Calculated properties

r²SCAN+D3(BJ) predicts that the (100) surface of Sr2CuGe2O7 [P-421m] (8.3 Å film) has a net spin moment of 0.08 μB/atom.

r²SCAN predicts that the point defect Mg_In in monoclinic ordered In₀.₂Al₀.₈P [Cm] (1 of 5 replaced) has an energy of substitution of 0.48 eV.

AM05 predicts that Ti5In [Amm2] has an electronic DOS in a window of about ±0.4 eV centered on the Fermi energy of 1.348 states/eV per atom.

r²SCAN+SOC predicts that the (100) surface of Zr3TiN4 [I4/mmm] (4.5 Å film) (remark: doubtful) has an electronic DOS in a window of about ±0.2 eV centered on the Fermi energy of 0.496 states/eV per atom.

r²SCAN+rVV10 predicts that orthorhombic CrCuMn₂O₄F₄ [Immm] has a formation energy per atom of -2.18 eV per atom.

TM gives the point defect Bi_Si in chalcopyrite-type ZnSiP₂ (1 of 8 replaced) (remark: doubtful: it includes the strain energy of another functional's geometry) an energy of substitution of 2.49 eV.

r²SCAN gives monoclinic Pt₃Pd₃S₁₁Cl [C2/m] (intermediate defect pair) a calculated max. energy gap near EF of 0.462 eV and a calculated highest occupied to lowest unoccupied eigenvalue gap of 0.000 eV.

DFT-LDA gives a nanosheet of trigonal TiP₂O₆F₂ [P3̄m1] (2-layer slab) an electron affinity χ of 5.60 eV.

HSE predicts that a (110)-oriented orthorhombic Cd₂HgTe₃ surface [Cmc2₁] (13.8 Å thick film) has a calculated VBM–CBM gap of 1.75 eV.

r²SCAN predicts that the point defect Zn_Ga (4-fold site) in orthorhombic Y₂Ir₄NiGa₃ [C222] (1 of 9 replaced) has an electronic DOS in a window of about ±0.4 eV centered on the Fermi energy of 0.618 states/eV per atom.

v2-sregTM gives a (010)-oriented orthorhombic IrNi₅ surface [Amm2] (7.6 Å thick film) a WF of 4.61 eV.

EV93 gives tetragonal Ti₅Cu₃ [P4/mmm] an electronic DOS in a window of about ±0.4 eV centered on the Fermi energy of 0.918 states/eV per atom.

HSE gives the point defect Ag_Pd (4-fold site) in orthorhombic Sc₂IrPd₃Si₄ [C222] (1 of 9 replaced) an electronic DOS in a window of about ±0.4 eV centered on the Fermi energy of 0.336 states/eV per atom.

r²SCAN predicts that tetragonal Mg₃WRh₄ [I4/mmm] has a volume of 14.7 Å³ per atom.

PET-MAD-S 1.6 (machine-learned potential) gives the point defect In_Hf in trigonal HfSn₃S₇Te [P3m1] (1 of 4 replaced) (remark: doubtful: it includes the strain energy of another functional's geometry) an energy of substitution of 4.53 eV.

Hartree-Fock gives the neutral point defect Liᵢ in monoclinic VB₂F₈ [C2/m] (simulation box of 33 atoms) a total spin moment per cell of 10 μB and a max. atomic spin moment ms of 3.090 μB.

GGA-PBEsol gives monoclinic CdHg₂ZnS₄ [C2] a calculated VBM–CBM gap of 0.38 eV.

HSE predicts that a thin film exposing the (001) face of Ca₂PtAs₂ (thickness ≈ 10 Å, indices referred to the ordered cell, Sb substituted for the outermost As) has a calculated VBM–CBM gap of 0.00 eV.

r²SCAN gives the neutral point defect Csᵢ in tetragonal CsKMg₂Sb₂ [P4mm] (simulation box of 24 atoms) a greatest distance moved by any host atom of 0.560 angstrom.

GGA-PBEsol predicts that orthorhombic Mg₂Zn₅O₇ [Immm] has a Voigt–Reuss–Hill shear modulus of 80.12 GPa, a polycrystalline Young's modulus (Hill) of 209.0 GPa and a Poisson's ratio from the Hill-averaged bulk and shear moduli of 0.304.

DD-r²SCANH predicts that the neutral point defect V_O (next to 1 Hf and 2 Sn) in tetragonal HfSn₂GeO₈ [P4̄m2] (simulation box of 24 atoms) has a calculated max. energy gap near EF of 3.964 eV and a calculated highest occupied to lowest unoccupied eigenvalue gap of 3.964 eV.

r²SCAN gives tetragonal Cs₃FeBr₅ [I4/mcm] an a of 9.711 angstrom and a length of lattice vector c of 15.14 angstrom. When it is measured, a = 9.6, c = 15.35 Å (Cs3CoCl5 type, powder, X-ray diffraction).

EAM (force field) predicts that hexagonal TaWCo₄ [P6₃mc] has a compression modulus of 207 GPa.

r²SCAN+D3(BJ) predicts that a (010)-oriented orthorhombic Hf₂N₂Se surface [Immm] (12.3 Å thick film) has a VBM depth below vacuum of 5.47 eV.

GGA-PBEsol gives hexagonal YAgAl [P6̄m2] an electronic DOS in a window of about ±0.4 eV centered on the Fermi energy of 0.637 states/eV per atom.

r²SCAN gives the (110) surface of Mg2STe [I-42d] (6.4 Å film) a γ_surf of 0.51 J/m2.

r²SCAN gives triclinic Mg₁₁AuZn₂Ga₂ [P1] (dopants on mutually distant sites) (remark: doubtful: the cell, or its vacuum, may be too small for this result) a pair interaction energy (negative = attractive) of -0.116 eV.

r²SCAN predicts that cubic TiMnRuSn [F4̄3m] (remark: doubtful) has an electronic DOS in a window of about ±0.2 eV centered on the Fermi energy of 1.052 states/eV per atom, a ⟨vF⟩ of 2.494 10⁵ m/s, a spin polarization P close to the Fermi level of -25.90 % and a max. atomic spin moment ms of 2.719 μB.

N12 gives the point defect N_O (2-fold site) in monoclinic LiNbO₃ [Pm] (1 of 18 replaced) a total spin moment per cell of 1 μB and a max. atomic spin moment ms of 0.569 μB.

HSEsol gives a thin film exposing the (101̄0) face of Hf₆AgSb₂ (thickness ≈ 13 Å, indices referred to the ordered cell, Ti substituted for the outermost Hf) an electronic DOS in a window of about ±0.2 eV centered on the Fermi energy of 0.457 states/eV per atom, a spin polarization P close to the Fermi level of -1.98 % and a max. atomic spin moment ms of 1.625 μB.

DFT-LDA predicts that a (110)-oriented tetragonal LaSc₂Al₃ surface [P4/mmm] (4.9 Å thick film) (remark: doubtful: it includes the strain energy of another functional's geometry) has a γ_surf of 1.29 J/m2.

HSE predicts that the point defect Ni_Al in tetragonal AuAl [I4/mcm] (1 of 16 replaced) has an electronic DOS in a window of about ±0.4 eV centered on the Fermi energy of 0.250 states/eV per atom.